Calculated properties

According to r2SCAN, a Zn atom (bonded to 4 O; 3.52 Å from the defect) at interstitial H (charge -1; as H on metal; nearest metals In at 1.9 Å, In at 2.1 Å, Ga at 3.1 Å, Ga at 3.1 Å and Zn at 3.4 Å) in reduced-density amorphous InGaZnO4 (ρ = 5.24 g cm⁻³) (remark: not checked against measurements; a learned potential made the glass; usually not the lowest form at this charge; without the cell's charged background, about 0.2 eV higher per unit of positive charge; with the core hole its sign may differ) has an initial-state Zn 1s binding-energy shift (relative to its element's mean in the defect-free film) of 0.10 eV and an initial-state Zn 1s binding-energy shift (relative to the same atom without the defect) of 0.01 eV.
At the RPBE//r2SCAN+rVV10 level, the reaction Hf* + F* + HI(g) → HfI* + HF(g) at a top Hf atom (originally bonded to 5 F and 1 O) on amorphous HfO2 film surface carrying 6.7 fluorine atoms per nm² (1.19 nm² cell) (remark: not checked against measurements; one patch of a glass that a learned potential made; the surface is metastable, as it has a lower form) shows a reaction energy of the ligand's uptake of 0.53 eV.